DFT results

formula	space group	functional	result
Ag<sub>3</sub>Bi<sub>3</sub>ZrSe<sub>8</sub>	R-3m	r2SCAN+rVV10	electrons per atom (filled shells, Ag 4d) 9.8; band centre from the valence band top (filled shells, Ag 4d) -3.83 eV; electrons per atom (filled shells, Bi 6s) 2.0; band centre from the valence band top (filled shells, Bi 6s) -10.81 eV; electrons per atom (filled shells, Bi 6p) 2.3; electrons per atom (filled shells, Zr 4d) 2.5
MgAl<sub>4</sub>S<sub>7</sub>	Pmn2<sub>1</sub>	DFT (r2SCAN)	electrons per atom (filled shells, Al 3p) 1.6; electrons per atom (filled shells, S 3p) 4.8; band centre from the valence band top (filled shells, S 3p) -1.97 eV
potassium neodymium tungstate	C2/m	DFT (r2SCAN)	electrons per atom (filled shells, O 2p) 4.8; band centre from the valence band top (filled shells, O 2p) -2.07 eV
Mn3ZnC	Pm-3m	DFT (r2SCAN)	electrons per atom (filled shells, Mn 3d) 5.6; band centre from the Fermi level (filled shells, Mn 3d) -2.87 eV; electrons per atom (filled shells, Zn 3d) 10; band centre from the Fermi level (filled shells, Zn 3d) -7.36 eV; electrons per atom (filled shells, C 2p) 3.7; band centre from the Fermi level (filled shells, C 2p) -4.94 eV
CdRhPuO<sub>6</sub>	P-31c	r2SCAN+U	electrons per atom (filled shells, Cd 4d) 9.9; band centre from the valence band top (filled shells, Cd 4d) -7.14 eV; electrons per atom (filled shells, Rh 4d) 7.1; band centre from the valence band top (filled shells, Rh 4d) -2.87 eV; electrons per atom (filled shells, Pu 6d) 1.6; band centre from the valence band top (filled shells, Pu 6d) -4.72 eV
CaFeSiO<sub>4</sub>·H<sub>2</sub>O	Cc	r2SCAN+U	electrons per atom (filled shells, O 2p) 5.2; band centre from the valence band top (filled shells, O 2p) -4.26 eV
Y<sub>2</sub>CoIr<sub>3</sub>Ge<sub>4</sub>	P-4m2	DFT (r2SCAN)	electrons per atom (filled shells, Y 4d) 2.0; band centre from the Fermi level (filled shells, Y 4d) -2.75 eV; electrons per atom (filled shells, Co 3d) 7.9; band centre from the Fermi level (filled shells, Co 3d) -1.71 eV; electrons per atom (filled shells, Ir 5d) 8.1; band centre from the Fermi level (filled shells, Ir 5d) -3.16 eV
La<sub>3</sub>BiSn<sub>4</sub>O<sub>14</sub>	R-3m	DFT (r2SCAN)	electrons per atom (filled shells, Bi 6p) 1.2; band centre from the valence band top (filled shells, Bi 6p) -3.16 eV; electrons per atom (filled shells, Sn 5s) 0.7; band centre from the valence band top (filled shells, Sn 5s) -5.89 eV; electrons per atom (filled shells, Sn 5p) 0.9; band centre from the valence band top (filled shells, Sn 5p) -3.29 eV
Ba<sub>2</sub>AuGeSi<sub>2</sub>	Fmmm	DFT (r2SCAN)	electrons per atom (filled shells, Ge 4p) 3.5; band centre from the Fermi level (filled shells, Ge 4p) -2.74 eV; electrons per atom (filled shells, Si 3p) 3.4; band centre from the Fermi level (filled shells, Si 3p) -2.88 eV
Pt<sub>8</sub>Ge	I4/mmm	DFT (r2SCAN)	electrons per atom (filled shells, Pt 5d) 9.0; band centre from the Fermi level (filled shells, Pt 5d) -3.44 eV; electrons per atom (filled shells, Ge 4s) 1.5; band centre from the Fermi level (filled shells, Ge 4s) -9.57 eV; electrons per atom (filled shells, Ge 4p) 2.6; band centre from the Fermi level (filled shells, Ge 4p) -5.41 eV
CdI2-type magnesium iodide	P-3m1	r2SCAN+rVV10	electrons per atom (filled shells, I 5p) 5.6; band centre from the valence band top (filled shells, I 5p) -1.54 eV
SrRh2Zn2B	P4/mmm	DFT (r2SCAN)	electrons per atom (filled shells, Rh 4d) 8.5; band centre from the Fermi level (filled shells, Rh 4d) -3.05 eV; electrons per atom (filled shells, Zn 3d) 10; band centre from the Fermi level (filled shells, Zn 3d) -7.34 eV; electrons per atom (filled shells, B 2p) 2.5; band centre from the Fermi level (filled shells, B 2p) -3.89 eV
PbIrBr<sub>6</sub>	C2/m	r2SCAN+rVV10	electrons per atom (filled shells, Pb 6s) 1.9; band centre from the Fermi level (filled shells, Pb 6s) -7.18 eV; electrons per atom (filled shells, Pb 6p) 1.4; electrons per atom (filled shells, Ir 5d) 7.5; band centre from the Fermi level (filled shells, Ir 5d) -2.66 eV; electrons per atom (filled shells, Br 4p) 5.2
La<sub>3</sub>In<sub>2</sub>Ge	P-3m1	DFT (r2SCAN)	electrons per atom (filled shells, In 5p) 1.9; band centre from the Fermi level (filled shells, In 5p) -1.83 eV; electrons per atom (filled shells, Ge 4s) 1.4; band centre from the Fermi level (filled shells, Ge 4s) -8.05 eV; electrons per atom (filled shells, Ge 4p) 2.8; band centre from the Fermi level (filled shells, Ge 4p) -1.84 eV
RhBi<sub>4</sub>	Ia-3d	r2SCAN+rVV10	electrons per atom (filled shells, Rh 4d) 8.5; band centre from the Fermi level (filled shells, Rh 4d) -2.67 eV; electrons per atom (filled shells, Bi 6s) 1.9; band centre from the Fermi level (filled shells, Bi 6s) -11.06 eV; electrons per atom (filled shells, Bi 6p) 3.0; band centre from the Fermi level (filled shells, Bi 6p) -3.15 eV
NbRuSn	P-62m	DFT (r2SCAN)	electrons per atom (filled shells, Sn 5p) 2.7; band centre from the Fermi level (filled shells, Sn 5p) -3.94 eV
C<sub>18</sub>H<sub>15</sub>NO<sub>2</sub>	P-1	r2SCAN+rVV10	electrons per atom (filled shells, N 2p) 3.3; band centre from the valence band top (filled shells, N 2p) -5.30 eV
Bi<sub>2</sub>CdZrO<sub>6</sub>	R3	DFT (r2SCAN)	electrons per atom (filled shells, Zr 4d) 1.8; band centre from the valence band top (filled shells, Zr 4d) -3.10 eV; electrons per atom (filled shells, O 2p) 5.0; band centre from the valence band top (filled shells, O 2p) -2.31 eV
NiAs-type titanium monoantimonide	-	DFT (r2SCAN)	electrons per atom (filled shells, Ti 3d) 2.9; band centre from the Fermi level (filled shells, Ti 3d) -1.94 eV; electrons per atom (filled shells, Sb 5s) 1.6; band centre from the Fermi level (filled shells, Sb 5s) -9.87 eV; electrons per atom (filled shells, Sb 5p) 3.8; band centre from the Fermi level (filled shells, Sb 5p) -3.16 eV
CaNi4As3	P4/mmm	DFT (r2SCAN)	electrons per atom (filled shells, Ni 3d) 8.9; band centre from the Fermi level (filled shells, Ni 3d) -2.06 eV; electrons per atom (filled shells, As 4s) 1.7; band centre from the Fermi level (filled shells, As 4s) -12.32 eV; electrons per atom (filled shells, As 4p) 4.0; band centre from the Fermi level (filled shells, As 4p) -4.66 eV
SrAg<sub>2</sub>Ga<sub>3</sub>	Cmcm	DFT (r2SCAN)	electrons per atom (filled shells, Ag 4d) 9.7; band centre from the Fermi level (filled shells, Ag 4d) -5.55 eV; electrons per atom (filled shells, Ga 4s) 1.3; band centre from the Fermi level (filled shells, Ga 4s) -6.68 eV; electrons per atom (filled shells, Ga 4p) 2.5; band centre from the Fermi level (filled shells, Ga 4p) -3.10 eV
Pd<sub>2</sub>CuGa	Fm-3m	DFT (r2SCAN)	electrons per atom (filled shells, Pd 4d) 9.4; band centre from the Fermi level (filled shells, Pd 4d) -3.51 eV; electrons per atom (filled shells, Cu 3d) 9.8; band centre from the Fermi level (filled shells, Cu 3d) -2.60 eV; electrons per atom (filled shells, Ga 4s) 1.2; band centre from the Fermi level (filled shells, Ga 4s) -7.38 eV
AgRhO2	P63/mmc	DFT (r2SCAN)	electrons per atom (filled shells, Ag 4d) 9.7; band centre from the valence band top (filled shells, Ag 4d) -3.83 eV; electrons per atom (filled shells, Rh 4d) 7.3; band centre from the valence band top (filled shells, Rh 4d) -2.29 eV; electrons per atom (filled shells, O 2p) 4.9; band centre from the valence band top (filled shells, O 2p) -4.89 eV
Zr<sub>6</sub>N<sub>5</sub>	C2/m	DFT (r2SCAN)	electrons per atom (filled shells, Zr 4d) 2.6; band centre from the Fermi level (filled shells, Zr 4d) -3.62 eV; electrons per atom (filled shells, N 2p) 4.1; band centre from the Fermi level (filled shells, N 2p) -5.35 eV
VNiPt	Pmmn	DFT (r2SCAN)	electrons per atom (filled shells, V 3d) 3.9; band centre from the Fermi level (filled shells, V 3d) -2.25 eV; electrons per atom (filled shells, Ni 3d) 8.8; band centre from the Fermi level (filled shells, Ni 3d) -2.12 eV; electrons per atom (filled shells, Pt 5d) 8.9; band centre from the Fermi level (filled shells, Pt 5d) -4.13 eV
Pd<sub>4</sub>Te<sub>3</sub>Se<sub>2</sub>	C2/m	DFT (r2SCAN)	electrons per atom (filled shells, Pd 4d) 9.1; band centre from the Fermi level (filled shells, Pd 4d) -3.14 eV; electrons per atom (filled shells, Te 5s) 1.8; band centre from the Fermi level (filled shells, Te 5s) -11.70 eV; electrons per atom (filled shells, Te 5p) 4.0; band centre from the Fermi level (filled shells, Te 5p) -3.55 eV
Sr3Au9Ge2	Pnnm	DFT (r2SCAN)	electrons per atom (filled shells, Au 5d) 9.8; band centre from the Fermi level (filled shells, Au 5d) -4.59 eV; electrons per atom (filled shells, Ge 4s) 1.7; band centre from the Fermi level (filled shells, Ge 4s) -8.86 eV; electrons per atom (filled shells, Ge 4p) 3.4; band centre from the Fermi level (filled shells, Ge 4p) -3.36 eV
CuCr<sub>2</sub>O<sub>6</sub>	P-1	r2SCAN+U	electrons per atom (filled shells, Cu 3d) 9.2; band centre from the valence band top (filled shells, Cu 3d) -3.81 eV; electrons per atom (filled shells, Cr 3d) 3.9; band centre from the valence band top (filled shells, Cr 3d) -4.48 eV; electrons per atom (filled shells, O 2p) 4.8; band centre from the valence band top (filled shells, O 2p) -3.96 eV
La<sub>4</sub>SnPS<sub>2</sub>	P2/m	r2SCAN+rVV10	electrons per atom (filled shells, La 5d) 2.0; electrons per atom (filled shells, La 4f) 0.2; band centre from the Fermi level (filled shells, La 4f) -2.06 eV; electrons per atom (filled shells, Sn 5s) 1.3; band centre from the Fermi level (filled shells, Sn 5s) -6.79 eV; electrons per atom (filled shells, Sn 5p) 2.9
Ba3Rh4Sn4	I-43m	DFT (r2SCAN)	electrons per atom (filled shells, Sn 5p) 3.1; band centre from the Fermi level (filled shells, Sn 5p) -2.37 eV
K7Pt4(CN)16·6H2O	P-1	r2SCAN+rVV10	electrons per atom (filled shells, K 3p) 6.0; band centre from the Fermi level (filled shells, K 3p) -12.22 eV; electrons per atom (filled shells, Pt 5d) 8.5; band centre from the Fermi level (filled shells, Pt 5d) -4.32 eV; electrons per atom (filled shells, C 2p) 2.6; band centre from the Fermi level (filled shells, C 2p) -4.46 eV
La<sub>3</sub>RhPt	P2<sub>1</sub>/m	DFT (r2SCAN)	electrons per atom (filled shells, La 5d) 2.1; band centre from the Fermi level (filled shells, La 5d) -2.10 eV; electrons per atom (filled shells, La 4f) 0.2; band centre from the Fermi level (filled shells, La 4f) -2.26 eV; electrons per atom (filled shells, Rh 4d) 8.3; band centre from the Fermi level (filled shells, Rh 4d) -2.71 eV